Simulation summary

Task: estimate the PBEsol ΔSCF on r2SCAN+rVV10 geometries result for a C atom (bonded to H and 2 C, and to Ru of the surface; one of 4 alike) of intact adsorbed RuCp2 on bare Ru(0001) (coverage 0.99 per nm²) (remark: its lab check passed, but had no case like this; partly dissociated, with a bond stretched by over 18%).
Answer: binding energy of the C 1s photoemission line (zero at the Fermi level, calibrated using one measured line) 284.24 eV

Q: What does HSE06 ΔSCF on r2SCAN+rVV10 geometries give for a C atom (in C4H10AlO4; bonded to 3 H and O) of the adsorbed product of the step O-AlMe(OiPr)* + O3 → O-Al(OiPr)(OOOMe)* (earlier: AlMe2(OiPr) monomer binds at O-H and loses Me as CH4) on hydroxylated α-Al2O3(0001) slab carrying 15.3 bridging OH groups per square nanometer of surface (adsorbed at an areal density of 0.73/nm²) (remark: its lab check passed, but had no case like this; the product may have lower forms)?
A: The C 1s core-level binding energy (CLBE, from the surface's pre-adsorption vacuum level, aligned to one measured peak) is 291.01 eV.

Task: estimate the r2SCAN ΔSCF on r2SCAN+rVV10 geometries result for a C atom (in C9H24N3Zr; bonded to 2 H, N and C; C-N 1.47 Å, C-C 1.52 Å) of the adsorbed product of the step Zr(NEtMe)4 → Zr(NEtMe)3* + NEtMe* on bare (100) face of TiN (adsorbed at an areal density of 0.86/nm²) (remark: its lab check passed, but had no case like this; the product may have lower forms; the hole is probably overscreened in this small cell).
Answer: binding energy of the C 1s photoemission line (zero at the Fermi level, calibrated using one measured line) 286.88 eV

Task: estimate the PBEsol ΔSCF on r2SCAN+rVV10 geometries result for a C atom (in C4H10AlO; bonded to 3 H and Al) of the adsorbed product of the step O-H* + AlMe2(OiPr) → O-AlMe(OiPr)* + CH4 on Ge(100)-(2×1) slab with one OH at the same end of every dimer in a row and one H at the opposite end (adsorbed at an areal density of 0.78/nm²) (remark: its lab check passed, but had no case like this; the product may have lower forms).
Answer: C 1s core-level binding energy (CLBE, from the surface's pre-adsorption vacuum level, aligned to one measured peak) 288.20 eV

Q: What does PBEsol ΔSCF on r2SCAN+rVV10 geometries give for a C atom (bonded to 3 H and Si; one of 2 alike) of intact adsorbed SiMe2(OMe)2 on clean (111) surface of copper (adsorbed at an areal density of 1.14/nm²) (remark: its lab check passed, but had no case like this; the hole is probably overscreened in this small cell)?
A: The binding energy of the C 1s photoemission line (zero at the Fermi level, calibrated using one measured line) is 284.76 eV.

Task: estimate the r2SCAN ΔSCF on r2SCAN+rVV10 geometries result for a C atom (in a molecule with no bond to the surface; bonded to 3 H and C) of intact adsorbed (1,3-cyclohexadiene)(methylcyclopentadienyl)iridium on α-cristobalite SiO2(101) surface with 4.9 single silanol groups per nm² (adsorbed at an areal density of 0.61/nm²) (remark: its lab check passed, but had no case like this).
Answer: C 1s core-level binding energy (CLBE, from the surface's pre-adsorption vacuum level, aligned to one measured peak) 290.32 eV

Task: estimate the PBEsol ΔSCF on r2SCAN+rVV10 geometries result for a C atom (bonded to N and 3 C; one of 2 alike) of intact adsorbed SiH2(NHtBu)2 on hydroxylated monoclinic ZrO2(-111), with 4.5 bridging OH per nm² (coverage 0.75 per nm²) (remark: its lab check passed, but had no case like this; a bond of the surface opens).
Answer: C 1s core-level binding energy (CLBE, from the surface's pre-adsorption vacuum level, aligned to one measured peak) 290.73 eV

Task: estimate the HSE06 ΔSCF on r2SCAN+rVV10 geometries result for a C atom (bonded to O and Co; C-O 1.18 Å, C-Co 1.67 Å) of intact adsorbed CoCp(CO)2 on F-terminated m-HfO2(-111) (18.3 F nm⁻²) (adsorbed at an areal density of 0.76/nm²) (remark: its lab check passed, but had no case like this; the surface is metastable, as it has a lower form; a bond of the surface opens; less sure, as electrons probably drifted into a level that the hole pulls down).
Answer: C 1s core-level binding energy (CLBE, from the surface's pre-adsorption vacuum level, aligned to one measured peak) 293.46 eV